First-principles data

## RbBeF3 (P212121, #19)
r²SCAN results
frequency of the most intense Raman mode: 456 cm⁻¹
percentage share of the strongest Raman line in the spectrum's area: 39
scattering efficiency of the strongest Raman line: 4.8 ×10⁻⁹ per cm per sr
total Raman scattering efficiency S: 12 ×10⁻⁹ per cm per sr
average ion-clamped dielectric constant: 1.85

## r-boron nitride, positive charge carriers (holes)
HSE06+SOC results
largest ratio of power factor to scattering time at 300 K: 40 ×10¹⁰ W/(m K² s)
largest ratio of power factor to scattering time at 600 K: 81 ×10¹⁰ W/(m K² s)
largest ratio of power factor to scattering time at 900 K: 120 ×10¹⁰ W/(m K² s)

## beta-copper(I) tetrachloroaluminate
r2SCAN+rVV10 and r2SCAN results
stiffness matrix element C11: 31.5 GPa
stiffness matrix element C12: 12.6 GPa
stiffness matrix element C13: 7.5 GPa
stiffness matrix element C22: 21.5 GPa
stiffness matrix element C23: 7.9 GPa
stiffness matrix element C33: 39.1 GPa

## Cd2ZnSe2S (Cmc21), holes
HSE06+SOC results
largest ratio of power factor to scattering time at 300 K: 5.6 ×10¹⁰ W/(m K² s)
largest ratio of power factor to scattering time at 600 K: 17 ×10¹⁰ W/(m K² s)
largest ratio of power factor to scattering time at 900 K: 32 ×10¹⁰ W/(m K² s)

## ordered WSe0.5S1.5 (P-6m2, #187)
r2SCAN+rVV10 results
phonon free energy Fph(50 K): 48 meV per atom
phonon free energy Fph(100 K): 46 meV per atom
phonon free energy Fph(200 K): 34 meV per atom
phonon free energy Fph(298 K): 13 meV per atom
phonon free energy Fph(600 K): -90 meV per atom
phonon free energy Fph(1000 K): -286 meV per atom

## Ba2Ca2BiPO (I4mm, #107), positive charge carriers (holes)
r2SCAN+SOC results
remark: The undoped crystal's own electrons and holes change the coefficient by 10 μV/K or more up to 10¹⁸ per cm³ at 300 K, up to 10¹⁹ at 600 K and up to 10¹⁹ at 900 K, and the second set's often at heavier doping and lower temperature too. Those values hang on the gap, and on giving electrons and holes the same relaxation time. r2SCAN usually makes a gap too narrow. HSE06 gives these bands a gap of 0.37 eV
Seebeck coefficient at 600 K and a carrier concentration of 1e+18 cm⁻³: 48 μV/K
Seebeck coefficient at 600 K and a carrier concentration of 1e+19 cm⁻³: 228 μV/K
Seebeck coefficient at 600 K and a carrier concentration of 1e+20 cm⁻³: 108 μV/K

## In3CrO6 (R-3, #148)
r2SCAN+U and HSE06 results
ε∞: 4.22
vibrational part of the static dielectric constant: 6.27
index of refraction: 2.05
Δn: 0.032
normal-incidence reflectivity from ε∞: 0.119
αe: 15.1 Å³ per formula unit

## strontium astatide (P-3m1, #164)
r2SCAN+rVV10 results
maximum phonon frequency: 145 cm⁻¹
ωLO,max at Γ: 145 cm⁻¹
arithmetic mean of the phonon frequencies: 68 cm⁻¹
TD derived from the average phonon frequency: 131 K
largest gap in the phonon spectrum: 35 cm⁻¹
zero-point vibrational energy (ZPVE): 12.7 meV per atom